DFT results

| crystal | space group | method | calculated band gap [eV] | experimental value |
|---|---|---|---|---|
| orthorhombic Bi2Se3 | Pnma, No. 62 | DFT-HSE06 | 1.35 | Bi2Se3 (phase not stated): band gap = 0.3 eV (direct) |
| Mg13Al2O16 | C2/m | DFT-HSE06 | 5.80 | - |